Task: estimate the r2SCAN meta-GGA result for tetragonal La₅Zn₂Te in I4/mcm, tetragonal.
Answer: net spin magnetic moment including spin–orbit interaction 0.08 μB per formula unit

Q: What does r²SCAN+rVV10 give for Sc4SbTe4 in C2/m?
A: The ωp is 2.72 eV, the RMS Fermi velocity is 5.13 ×10⁵ m/s, the ρ·λ is 34.7 ×10⁻¹⁶ Ω m², the smallest intraband plasma frequency is 2.35 eV, the max. plasma freq. is 3.01 eV and the resistivity scaling figure of merit ρλ for the best axis is 28.5 ×10⁻¹⁶ Ω m².

Q: What does r2SCAN meta-GGA give for tetragonal La₂MgSn₉ in P4/mmm, tetragonal?
A: The real part ε1 of the complex permittivity for 633 nm light is -25 and the imaginary permittivity ε″ at 633 nm is 22.

When MnSeO4 (Cmcm) is measured, the density is 4.175 g/cm³ (α, NiSO4 type, X-ray density).
Task: estimate the r²SCAN+U result for orthorhombic MnSeO₄ (manganese selenate) in Cmcm, orthorhombic.
Answer: shear modulus G 32.1 GPa, elastic modulus 82.1 GPa, Poisson coefficient 0.28, density 4.14 g/cc, bulk modulus B 56.5 GPa and universal anisotropic index 0.66

Q: What does r²SCAN+rVV10 shifted to the HSE06 gap give for NaCuThTe3 in Cmcm?
A: The RI at 589 nm (along a) is 3.45, the refractive index for 589 nm light polarised parallel to the b-axis is 3.34 and the nc(589 nm) is 3.52.

Q: What does r2SCAN meta-GGA give for tetragonal Co₂CuSi₂ in P4/mbm, tetragonal?
A: The mean atoms-in-molecules (AIM) charge on Co is -0.54 e, the mean atoms-in-molecules (AIM) charge on Cu is 0.15 e and the mean atoms-in-molecules (AIM) charge on Si is 0.47 e.

Q: What does r2SCAN meta-GGA give for α-beryllium hydride in Ibam, orthorhombic?
A: The elastic constant C44 is 33.5 GPa, the elastic constant C55 is 14.7 GPa and the elastic constant C66 is 25.0 GPa.

Q: What does r2SCAN meta-GGA give for monoclinic KNa₃Cu₂As₂ in Pm, monoclinic?
A: The potassium electric field gradient (Vzz) is -1.57 ×10²¹ V/m², the (Vxx − Vyy)/Vzz at the K site is 0.04, the modulus of the potassium nuclear quadrupole coupling e²Qq/h is 2.29 MHz, the highest K NQR frequency is 1.15 MHz, the copper electric field gradient (Vzz) is -8.57 ×10²¹ V/m² and the (Vxx − Vyy)/Vzz at the Cu site is 0.22.

Task: estimate the r2SCAN meta-GGA result for hexagonal Y(ClO₄)₃ in P6₃/m, hexagonal.
Answer: average volume per atom 13.5 A^3/atom

Q: What does r2SCAN meta-GGA give for tetragonal CrMn₂GaN in P4/mmm, tetragonal?
A: The log-log slope of magnetic moment versus volume is 0.94 and the bulk modulus B is 122 GPa.

Q: What does r2SCAN meta-GGA give for VMn2Si6 in C222?
A: The density of states at the Fermi energy is 0.098 per eV per atom.

Q: What does r2SCAN meta-GGA give for TaNbVW in F-43m?
A: The interband ε2 at 0.5 eV is 77, the interband ε2 at 0.75 eV is 50, the interband ε2 at 1 eV is 64, the interband ε2 at 1.25 eV is 37, the interband ε2 at 1.5 eV is 23 and the interband ε2 at 2 eV is 21.

Task: estimate the r²SCAN+rVV10 result for monoclinic Rb₃NaCu₂Cl₈ in C2/m, monoclinic.
Answer: average volume per atom 27.9 A^3/atom

Task: estimate the r2SCAN meta-GGA result for tetragonal TaV₂Mo in P4/mmm, tetragonal.
Answer: reflectivity (450 nm) 56 %, reflectivity (550 nm) 58 %, reflectivity (633 nm) 55 % and reflectivity (650 nm) 55 %

Q: What does r²SCAN+rVV10 give for tetragonal CsMgP in P4/nmm, tetragonal?
A: The cesium electric field gradient (Vzz) is 0.52 ×10²¹ V/m², the (Vxx − Vyy)/Vzz at the Cs site is 0.00, the modulus of the cesium nuclear quadrupole coupling e²Qq/h is 0.043 MHz, the highest Cs NQR frequency is 0.009 MHz, the magnesium electric field gradient (Vzz) is 0.82 ×10²¹ V/m² and the (Vxx − Vyy)/Vzz at the Mg site is 0.00.

Task: estimate the r2SCAN meta-GGA result for hexagonal Mo₁₂P₇ in P-6, hexagonal.
Answer: Mo–P nearest-neighbor distance 2.40 Å